Simulation summary

Calculations on Mo₆TaTi [P4/mmm] with EAM (force field) yield a G_VRH of 105.6 GPa, a VRH Young's modulus of 275.3 GPa, a stiffness matrix element C11 of 377.1 GPa, a stiffness matrix element C12 of 160.7 GPa, a stiffness matrix element C13 of 162.9 GPa and a stiffness matrix element C33 of 370.4 GPa.

Calculations on AlYO₃ [R32] with GGA-PBE yield a G_VRH of 73.43 GPa, a VRH Young's modulus of 192.7 GPa, a stiffness matrix element C11 of 302.4 GPa, a stiffness matrix element C12 of 145.2 GPa and a stiffness matrix element C13 of 111.7 GPa.

Calculations on MoTi [Pm3̄m] with PET-OMat-S (machine-learned potential) yield a G_VRH of 6.64 GPa, a VRH Young's modulus of 19.66 GPa, a stiffness matrix element C11 of 198.8 GPa, a stiffness matrix element C12 of 152.4 GPa, a stiffness matrix element C44 of 1.83 GPa and a polycrystalline Poisson's ratio ν (Hill average) of 0.480.

With PET-OMAD-S+D3(BJ) (machine-learned potential), we obtain for Ga2AlP3 [I-4m2] a G_VRH of 43.93 GPa, a VRH Young's modulus of 112.5 GPa, a stiffness matrix element C11 of 153.5 GPa, a stiffness matrix element C12 of 36.09 GPa, a stiffness matrix element C13 of 65.82 GPa and a stiffness matrix element C33 of 124.2 GPa.

With PET-MAD-S 1.6 (machine-learned potential), we obtain for Zr5C2N3 [R-3m] a G_VRH of 152.8 GPa, a VRH Young's modulus of 371.0 GPa, a stiffness matrix element C11 of 413.9 GPa, a stiffness matrix element C12 of 109.4 GPa, a stiffness matrix element C13 of 128.3 GPa and a stiffness matrix element C33 of 385.6 GPa.

Calculations on Al₃CuNi [P3m1] with PET-OMat-S (machine-learned potential) yield a G_VRH of 78.19 GPa, a VRH Young's modulus of 192.6 GPa, a stiffness matrix element C11 of 220.9 GPa, a stiffness matrix element C12 of 77.07 GPa, a stiffness matrix element C13 of 51.94 GPa and a stiffness matrix element C33 of 273.5 GPa.

Calculations on Zr₂PbCaO₆ [Amm2] with SevenNet-0 (machine-learned potential) yield a G_VRH of 45.34 GPa, a VRH Young's modulus of 118.1 GPa, an energy relative to the P4/mmm phase of -82.68 meV atom⁻¹, a polycrystalline Poisson's ratio ν (Hill average) of 0.302, a polycrystalline longitudinal sound velocity of 5.161 km/s and an aggregate shear-wave velocity VS of 2.747 km/s.

Calculations on B4 ZnO with GGA-PBEsol yield a G_VRH of 40.81 GPa, a VRH Young's modulus of 112.0 GPa, a stiffness matrix element C11 of 204.2 GPa, a stiffness matrix element C12 of 124.0 GPa and a stiffness matrix element C13 of 109.1 GPa. As measured, ZnO (P63mc) has a shear modulus of 45 GPa (hexagonal, polycrystal, 293 K), a Young's modulus of 123.5 GPa (bulk reference value, conventional grain size), a C11 of 209.7 GPa (single crystal), a C12 of 121.1 GPa (single crystal) and a C13 of 105.1 GPa (zincite, single crystal, 298 K).

Calculations on Al₃ScIn₄N₈ [Cm] with PET-MAD-S 1.6 (machine-learned potential) yield a G_VRH of 72.81 GPa, a VRH Young's modulus of 190.1 GPa, a polycrystalline Poisson's ratio ν (Hill average) of 0.306, a polycrystalline longitudinal sound velocity of 6.916 km/s, an aggregate shear-wave velocity VS of 3.659 km/s and a ΘD (elastic) of 513.9 K.

With DFT-LDA, we obtain for rhombohedral AlF₃ (remark: doubtful: it relaxed to a cell whose proportions differ from the given one's by over 8%) a G_VRH of 72.80 GPa, a VRH Young's modulus of 155.3 GPa, a stiffness matrix element C11 of 131.1 GPa, a stiffness matrix element C12 of -31.44 GPa, a stiffness matrix element C13 of 53.29 GPa and a stiffness matrix element C33 of 214.5 GPa.

Calculations on half-Heusler NbRuSb [F-43m] with LDA+SOC yield a G_VRH of 72.34 GPa, a VRH Young's modulus of 193.0 GPa, a stiffness matrix element C11 of 291.6 GPa, a stiffness matrix element C12 of 145.3 GPa, a stiffness matrix element C44 of 71.78 GPa and a polycrystalline Poisson's ratio ν (Hill average) of 0.334.

Calculations on TiLi₈GeO₈ [Amm2] with SevenNet-0 (machine-learned potential) yield a G_VRH of 40.87 GPa, a VRH Young's modulus of 104.3 GPa, a polycrystalline Poisson's ratio ν (Hill average) of 0.276, a polycrystalline longitudinal sound velocity of 6.912 km/s, an aggregate shear-wave velocity VS of 3.844 km/s and a ΘD (elastic) of 588.9 K.

With MACE-MPA-0 (machine-learned potential), we obtain for Ca2OsH6 [Fm-3m] a G_VRH of 41.15 GPa, a VRH Young's modulus of 100.7 GPa, a stiffness matrix element C11 of 117.8 GPa, a stiffness matrix element C12 of 31.92 GPa, a stiffness matrix element C44 of 40.01 GPa and a polycrystalline Poisson's ratio ν (Hill average) of 0.223.

With GGA-PBE, we obtain for CSnO₄ [P2₁] a G_VRH of 35.49 GPa, a VRH Young's modulus of 89.12 GPa, a polycrystalline Poisson's ratio ν (Hill average) of 0.256, a polycrystalline longitudinal sound velocity of 4.894 km/s and an aggregate shear-wave velocity VS of 2.805 km/s.

With GGA-PBE, we obtain for cubic Cu₂Se a G_VRH of 5.71 GPa, a VRH Young's modulus of 16.73 GPa, a stiffness matrix element C11 of 84.32 GPa, a stiffness matrix element C12 of 80.53 GPa and a stiffness matrix element C44 of 11.43 GPa.

Calculations on SbFeO3 [R3m] with PET-OMat-S (machine-learned potential) yield a G_VRH of 22.21 GPa, a VRH Young's modulus of 60.67 GPa, a stiffness matrix element C11 of 171.9 GPa, a stiffness matrix element C12 of 81.34 GPa, a stiffness matrix element C13 of 21.53 GPa and a stiffness matrix element C33 of 118.5 GPa.

With PET-OMat-S (machine-learned potential), we obtain for SnSrPCl [R3m] (remark: doubtful: it relaxed to a cell whose proportions differ from the given one's by over 8%) a G_VRH of 15.95 GPa, a VRH Young's modulus of 38.47 GPa, a stiffness matrix element C11 of 53.71 GPa, a stiffness matrix element C12 of 15.13 GPa, a stiffness matrix element C13 of 9.45 GPa and a stiffness matrix element C33 of 30.18 GPa.

With PET-OMat-S (machine-learned potential), we obtain for BiRbO₃ [Pm3̄m] a G_VRH of 64.24 GPa, a VRH Young's modulus of 152.9 GPa, a stiffness matrix element C11 of 206.3 GPa, a stiffness matrix element C12 of 20.11 GPa, a stiffness matrix element C44 of 49.93 GPa and a polycrystalline Poisson's ratio ν (Hill average) of 0.190.

Calculations on SnZnO₃ [R32] with rigid-ion Morse (force field) yield a G_VRH of 75.57 GPa, a VRH Young's modulus of 195.8 GPa, a stiffness matrix element C11 of 268.6 GPa, a stiffness matrix element C12 of 112.8 GPa, a stiffness matrix element C13 of 97.60 GPa and a stiffness matrix element C33 of 285.7 GPa.

Calculations on Pd3NiGeSi3 [Pm] with SevenNet-l3i5 (machine-learned potential) yield a G_VRH of 32.59 GPa, a VRH Young's modulus of 91.33 GPa, a polycrystalline Poisson's ratio ν (Hill average) of 0.401, a polycrystalline longitudinal sound velocity of 5.116 km/s, an aggregate shear-wave velocity VS of 2.080 km/s and a ΘD (elastic) of 286.0 K.

Calculations on CsSnCl3 [Pm-3m] (on the lattice of CsGeCl3) with PET-OMat-S (machine-learned potential) yield a G_VRH of 12.68 GPa, a VRH Young's modulus of 34.66 GPa, a stiffness matrix element C11 of 92.80 GPa, a stiffness matrix element C12 of 18.53 GPa, a stiffness matrix element C44 of 4.93 GPa and a polycrystalline Poisson's ratio ν (Hill average) of 0.367.

Calculations on Mo₄NbEr [F4̄3m] with PET-OMat-S (machine-learned potential) yield a G_VRH of 51.65 GPa, a VRH Young's modulus of 141.5 GPa, a stiffness matrix element C11 of 241.3 GPa, a stiffness matrix element C12 of 151.3 GPa and a stiffness matrix element C44 of 56.64 GPa.

With GGA-PBEsol, we obtain for Cd₂SSe [R3̄m] a G_VRH of 33.94 GPa, a VRH Young's modulus of 88.83 GPa, a stiffness matrix element C11 of 119.8 GPa, a stiffness matrix element C12 of 54.96 GPa, a stiffness matrix element C13 of 57.13 GPa and a stiffness matrix element C33 of 117.6 GPa.

Calculations on CdZnSn2O6 [R3] with GGA-PBE yield a G_VRH of 35.64 GPa, a VRH Young's modulus of 97.68 GPa, a stiffness matrix element C11 of 246.9 GPa, a stiffness matrix element C12 of 121.9 GPa and a stiffness matrix element C13 of 71.02 GPa.